Simulation summary

Crystal & Space group & Functional & Remark & Result \\
\hline
CaGe & Cmcm, #63 & r2SCAN & - & mean density of states in a window of roughly ±0.2 eV centred on EF 0.371 states/eV per atom; average Fermi velocity 4.200 10⁵ m/s \\
IrWO5 & I4mm, #107 & LDA & doubtful: a missing or small moment may come from starting with too little spin, or none & mean density of states in a window of roughly ±0.2 eV centred on EF 0.613 states/eV per atom; max. atomic spin moment ms 0.000 μB \\
Ru2CoAl4 & R-3m, #166 & HSE06 & - & mean density of states in a window of roughly ±0.2 eV centred on EF 0.281 states/eV per atom \\
BaIr2Cu & R3m, #160 & WC & - & mean density of states in a window of roughly ±0.2 eV centred on EF 1.079 states/eV per atom; average Fermi velocity 2.415 10⁵ m/s \\
Cu2PS4 & I-42m, #121 & r2SCAN & - & mean density of states in a window of roughly ±0.2 eV centred on EF 0.940 states/eV per atom \\
beta-LiAl & Fd-3m & LDA & - & mean density of states in a window of roughly ±0.2 eV centred on EF 0.200 states/eV per atom; average Fermi velocity 5.359 10⁵ m/s \\
Ni3NCl2I & Pm & PBEsol & - & mean density of states in a window of roughly ±0.2 eV centred on EF 0.505 states/eV per atom; spin polarisation in the vicinity of the Fermi level -11.02 %; max. atomic spin moment ms 0.566 μB \\
Co2Si & Fm-3m & PBEsol+SOC & - & mean density of states in a window of roughly ±0.2 eV centred on EF 1.453 states/eV per atom; max. atomic spin moment ms 0.230 μB; maximum absolute site-resolved orbital moment m_orb 0.021 μB \\